Simulation summary

Formula  Symmetry  Case  Method  Remark  Result  experiment
cubic Mg4TiSiO8  F-43m  -  SCAN  -  hole mass (harmonic mean over directions) 2.181 m_e  -
trigonal Hg4S2SeTe  P3m1  -  PET-MAD-S 1.6 (machine-learned potential)  -  volume 29.3 Å³/atom  -
tetragonal MgPbS2  P4/mmm  -  revTPSS  doubtful: it includes the strain energy of another functional's geometry  formation energy -0.89 eV/atom  -
rhombohedral Pb4Bi2S5Te2  R-3m  -  rev-vdW-DF2  -  theoretical band gap 0.36 eV  -
tetragonal Co2CuAl  P4/mmm  -  revTPSS  doubtful  mean Fermi velocity 2.108 10⁵ m/s  -
HfZrSe2Te2  -  sheet  PBE  doubtful  density of states within about 0.2 eV of the Fermi level 0.137 states/eV per atom  -
rhombohedral Zr5CN4  R-3m  -  PET-OMat-S (machine-learned potential)  -  shear modulus (Hill average) 136.7 GPa; Young's modulus (Hill average) 342.8 GPa; elastic constant C11 410.2 GPa; elastic constant C12 135.4 GPa; elastic constant C13 153.9 GPa; elastic constant C33 381.7 GPa  -
hexagonal Ni2Ge  P63/mmc  -  revTPSS  -  density of states within about 0.2 eV of the Fermi level 0.625 states/eV per atom  -
FeCoZnSi  F-43m  at 6 GPa  PBE  -  theoretical band gap 0.00 eV  -
orthorhombic TiTaNi2Al4  Pmm2  -  PBEsol  -  density of states at the Fermi level 0.658 states/eV per atom  -
cubic ZrC12  Fm-3m  -  PBEsol  -  formation energy 2.10 eV/atom  -
CSi7  Pm  -4.5% uniaxial strain along [100], other dimensions held  PBEsol  -  density of states within about 0.2 eV of the Fermi level 0.098 states/eV per atom  -
tetragonal ZnSn3O4  P4mm  at 4.5 gigapascals  r2SCAN+rVV10  -  hole mass (harmonic mean over directions) 1.000 m_e  -
monoclinic Ta3VO10  Pm  -  PBE  -  formation energy -2.66 eV/atom  -
GeSe  -  nanosheet  PBE  -  electron affinity 3.40 eV  -
monoclinic Sn4Ge4SeTe7  Cm  biaxial ε∥ = -2.25%, (100) plane  PET-MAD-S 1.6 (machine-learned potential)  -  volume 30.3 Å³/atom  -
tetragonal NaLiH2  P4/mmm  -  PBEsol  without LO-TO splitting  highest zone-center phonon 1012 cm-1  -
β-GaSe  -  sheared by +1.12% between the [1-100] and [0001] axes  LDA  doubtful  electron effective mass 0.10 m_e  unstrained GaSe (hexagonal, P63/mmc): electron mass 1.6 m_e (along c)
tetragonal SrVO2Se  P4/mmm  -  LDA  -  theoretical band gap 0.00 eV  -
In2Te3  -  nanosheet  PBEsol+D3  -  electron effective mass 0.16 m_e  -
Sc2AlP3  P-6m2  at 5 GPa  PET-OMAD-S (machine-learned potential)  -  volume 17.0 Å³/atom  -
monoclinic Ge4SSe3  Pm  biaxial ε∥ = -1%, (001) plane  PBE0  -  theoretical smallest direct gap 2.153 eV  -
MgI2  -  nanosheet, in-plane uniaxial ε = +0.8%, ⊥ shortest lattice translation  PBEsol  -  mean distance to the nearest neighbour 2.908 Å; height between the outermost atoms 3.328 Å; shortest distance from I to its first shell of neighbours 2.908 Å; longest distance from I to its first shell of neighbours 2.920 Å; transverse strain in the plane -0.205 %  -
half-Heusler LuPtBi  -  -  r²SCAN  -  density of states within about 0.2 eV of the Fermi level 0.051 states/eV per atom; shear modulus (Hill average) 45.84 GPa; Young's modulus (Hill average) 119.7 GPa; elastic constant C11 160.9 GPa; elastic constant C12 73.73 GPa; elastic constant C44 47.42 GPa  -